First-principles data

When the B-F pair (interstitial B and F off-centre on a vacant Mo site) in Mo (space group Im-3m) (108-site supercell, 2.26 Å apart, sharing no host neighbours, B beside 5 Mo, F beside 5 Mo) is calculated with r2SCAN (remark: not checked against measurements; may include binding to the vacancy beside F; the interaction reaches far, so further shells and periodic images may matter), the E_bind (> 0 attractive, < 0 repulsive) is 1.971 eV.